a mean-field microkinetic model on rev-vdW-DF2 (worse than guessing on published processes) predicts that thermal ALD of Rh on Rh(211) from Rh(hfac)(CO)2, then O3, then H2 (doses: 10 Pa for 2 s then 100 Pa for 10 s then 100 Pa for 10 s, with 5 s purges, hfac: hexafluoroacetylacetonate) (remark: this model missed its lab check; every site acts as a step edge in the model; the precursor already loosens a ligand as it lands; the model has no sink for the precursor's carbon, so any that stays limits growth; saturation is unsure, as dense layers rebuild the surface; the precursor may go on decomposing, so the real window may end far lower; the film may be impure) has a minimum temperature of the ALD window, scanned from 50 to 400 °C of 150 °C.
a mean-field microkinetic model on optB88-vdW//rev-vdW-DF2 (worse than guessing on published processes) gives thermal ALD of NiSi on Ni/Si-terminated NiSi(111) from Ni(EtCp)2, then SiH4 (doses: 10 Pa for 2 s then 100 Pa for 10 s, with 5 s purges) (remark: this model missed its lab check; growth from the precursor alone may be false; the model has no sink for the precursor's carbon, so any that stays limits growth) a minimum temperature of the ALD window, scanned from 50 to 400 °C of 100 °C.
a mean-field microkinetic model on rev-vdW-DF2 (worse than guessing on published processes) predicts that thermal ALD of Cu on Cu(111) from Cu(P(CH3)3)Cp, then CH3CH2I, then H2 (doses: 10 Pa for 2 s then 100 Pa for 10 s then 100 Pa for 10 s, with 5 s purges) (remark: this model missed its lab check; the precursor already loosens a ligand as it lands; the model has no sink for the precursor's carbon, so any that stays limits growth; the precursor may go on decomposing, so the real window may end far lower; the film may be impure) has a minimum temperature of the ALD window, scanned from 50 to 400 °C of 50 °C.